DFT results

At the DFT (PBEsol) level, Mg2AsCl (R3m) ((0001) plane strained biaxially by +1.5%) shows a lattice strain Δd/d_0 of the (0001) planes of -2.305 %.
At the PBE+D3(BJ) level, VZrS2Se2 (P-3m1) ((0001) plane strained biaxially by -1.5%) shows a lattice strain Δd/d_0 of the (0001) planes of 0.758 %.
At the DFT (PBE) level, NbSiC2 (P3m1) ((0001) plane strained biaxially by -1.6%) shows a lattice strain Δd/d_0 of the (0001) planes of 1.037 %.
According to DFT (PBEsol), InGa4As2Sb3 (R3m) ((0001) plane strained biaxially by +3%) has a lattice strain Δd/d_0 of the (0001) planes of -1.477 %.
According to PBE+D3(BJ), TaWSe4 (P-6m2) (+1.5% biaxial strain in the (0001) plane) has a lattice strain Δd/d_0 of the (0001) planes of -0.944 %.
According to PBE+D3(BJ), In3GaSe2S2 (R3m) ((0001) plane strained biaxially by +1%) has a lattice strain Δd/d_0 of the (0001) planes of -0.703 %.
According to DFT (r2SCAN), PtHgIn (P3m1) ((0001) plane strained biaxially by -3.6%) has a lattice strain Δd/d_0 of the (0001) planes of 5.885 %.
At the rev-vdW-DF2 level, GeBi2Sb2Te7 (P3m1) (+2% biaxial strain in the (0001) plane) shows a lattice strain Δd/d_0 of the (0001) planes of -2.190 %.
At the DFT (PBE) level, La4HfTi3O14 (R-3m) ((0001) plane strained biaxially by -2.4%) shows a lattice strain Δd/d_0 of the (0001) planes of 2.170 %.
According to DFT (PBEsol), BaFe2HfO6 (R3) (-2.4% biaxial strain in the (0001) plane) has a lattice strain Δd/d_0 of the (0001) planes of 2.111 %.
At the DFT (PBE) level, CuPt-ordered InGaP2 (R3m) (+2% biaxial strain in the (0001) plane) shows a lattice strain Δd/d_0 of the (0001) planes of -0.941 %.
At the DFT (PBE) level, V2SiN2S2 (P-6m2) ((0001) plane strained biaxially by -1.6%) shows a lattice strain Δd/d_0 of the (0001) planes of 0.609 %.
According to r2SCAN+D3(BJ), Hf2ZrTiSe8 (P-3m1) ((0001) plane strained biaxially by -1.2%) has a lattice strain Δd/d_0 of the (0001) planes of 0.537 %.
At the DFT (PBE) level, paraelectric LiNbO3 (R-3c) (+0.5% biaxial strain in the (0001) plane) shows a lattice strain Δd/d_0 of the (0001) planes of -0.362 %.
At the PBE+D3(BJ) level, NbWSe4 (P-6m2) ((0001) plane strained biaxially by +1.2%) shows a lattice strain Δd/d_0 of the (0001) planes of -0.374 %.
According to DFT (PBEsol), colquiriite lithium calcium hexafluoroaluminate ((0001) plane strained biaxially by -0.75%) has a lattice strain Δd/d_0 of the (0001) planes of 0.740 %.